[r2SCAN meta-GGA] CuAl4(11-20) (No. 166), 11.2 Å film: ⟨dNN⟩ = 2.626 Å, separation of the film's two opposite outermost atomic planes = 9.834 Å, minimum distance between any two atoms = 2.439 Å
[HSE06 hybrid DFT] MnSb2O6 (P-31m), (11-20) surface, 10.4 Å film: E_vac − E_VBM = 7.28 eV
[BEEF-vdW] CaLa2HfO6 (P21/c): me* = 2.66 m0
[r2SCAN meta-GGA] H6CoN2Cl2 (Imma), neutral N-on-Cl antisite, 44-atom cell: calculated highest occupied to lowest unoccupied eigenvalue gap = 0.326 eV
[HSE06 hybrid DFT] Au (Fm-3m), Ag substituting for Au, 12.5% Ag: density of states within about 0.4 eV of the Fermi energy = 0.257 states/eV per atom
[TPSS] GeS2(010) (No. 43), 9.4 Å film: electron affinity (EA) = 4.55 eV
[DFT-LDA] La2PdGa(110) (No. 123), 12.9 Å film: WF = 3.04 eV
[r2SCAN meta-GGA] Ta2MoGa (P4/mmm), (110) surface, 4.7 Å film: ⟨dNN⟩ = 2.656 Å, separation of the film's two opposite outermost atomic planes = 3.218 Å, minimum distance between any two atoms = 2.587 Å
[LC-ωPBE] RbCuCl3 (I4/mmm), neutral O interstitial, 30-atom cell: total spin magnetic moment of the cell = 0.000 μB, maximum spin magnetic moment on a single atom = 0.621 μB
[r2SCAN meta-GGA] Mg2CuF8 (C2/m): total magnetic moment per atom = 0.09 μ_B/atom
[DFT-LDA] hexagonal K3Bi (P63/mmc), (0001) surface, 16.3 Å film: E_vac − E_VBM = 1.75 eV
[vdW-DF-cx] BaAu2In (No. 166), neutral gold vacancy, 32-atom cell, from the pure elements (remark: doubtful: it includes the strain energy of another functional's geometry): ΔEf = 0.88 eV
[SCAN] TiWN2 (P3m1), O substituting for N (next to 1 Ti and 3 W), 25% O: density of states within about 0.4 eV of the Fermi energy = 0.472 states/eV per atom
[DFT (PBEsol)] Nb2VSi2 (No. 127), neutral silicon vacancy, 30-atom cell, from the pure elements: ΔEf = 2.81 eV
[DFT-LDA] Ni3CuAl2(110) (No. 123), 8.2 Å film: density of states within about 0.2 eV of the Fermi energy = 0.510 states/eV per atom
[r2SCAN meta-GGA] CoPt4Ni4 (I4/mmm), Fe substituting for Ni, 1 in 12: density of states within about 0.4 eV of the Fermi energy = 0.930 states/eV per atom, spin polarisation in the vicinity of the Fermi level = -56.95 %, total spin magnetic moment of the cell = 22.76 μB, maximum spin magnetic moment on a single atom = 3.340 μB
[DFT (PBEsol)] AgCu4Sn (No. 216), antimony replacing tin, 1 in 4: substitution energy = 0.23 eV
[DFT-LDA] GaAlS3, neutral gallium antisite on the aluminum site in a sheet, 20-atom cell: E_vac − E_VBM = 6.70 eV
[HSE06 hybrid DFT] Ag3PS4 (Pmn21), Sn substituting for Ag (site 1 of 2), 1 in 12 (remark: doubtful: it includes the strain energy of another functional's geometry): substitution energy = 1.26 eV
[r2SCAN meta-GGA] Hg2SSe(110) (No. 122), 10.6 Å film: calculated minimum vertical band gap = 0.654 eV
[PET-MAD-S 1.6 (machine-learned potential)] In3S4 (No. 2), neutral interstitial boron atom, 35-atom cell, In-rich: ΔEf = 1.27 eV
[r2SCAN+SOC] ZrTi2In5 (I4/mmm), neutral Zr-on-In antisite (next to 6 In, 4 Ti and 2 Zr), 32-atom cell: density of states within about 0.4 eV of the Fermi energy = 0.604 states/eV per atom
[r2SCAN+rVV10] NiCo2S4 (No. 141), iron replacing nickel, 1 in 4: density of states within about 0.4 eV of the Fermi energy = 0.567 states/eV per atom
[r2SCAN meta-GGA] ScAlTiO5 (No. 36), nitrogen replacing oxygen (site 4 of 5), 1 in 30 (remark: doubtful): calculated widest band gap in the vicinity of the Fermi level = 1.698 eV
[r2SCAN meta-GGA] CuMnBiSe3 (No. 11) (remark: not the ground state): E_f = -0.47 eV atom⁻¹
[DFT-LDA] Pd5Au4Ag2 (No. 2): density of states within about 0.4 eV of the Fermi energy = 0.679 states/eV per atom
[vdW-DF2] LaP2 (Cc), Ba substituting for La (site 3 of 4), 1 in 8 (remark: doubtful: it includes the strain energy of another functional's geometry): substitution energy = 1.32 eV
[DFT (PBEsol)] Ta5Ru6Pt (No. 12), neutral ruthenium vacancy (next to 1 Pt, 5 Ru and 7 Ta), 24-atom cell (remark: doubtful: it relaxed to a cell whose proportions differ from the given one's by over 8%): density of states within about 0.4 eV of the Fermi energy = 0.637 states/eV per atom
[DFT (PBEsol)] Zr2Zn2GaAl (P-6m2), (11-20) surface, 8.5 Å film: WF = 4.46 eV
[DFT-LDA] Fe3Al2Si3 (No. 2), manganese replacing aluminum (13-fold site), 1 in 8: total spin magnetic moment of the cell = 4.008 μB, maximum spin magnetic moment on a single atom = 3.260 μB
[r2SCAN+rVV10] InGeTe3 (No. 162): calculated band gap Eg = 0.72 eV
[DFT-LDA] MoPt (Pmma), (110) surface, 5.8 Å film (remark: doubtful: it includes the strain energy of another functional's geometry): specific surface energy = 3.25 J m-2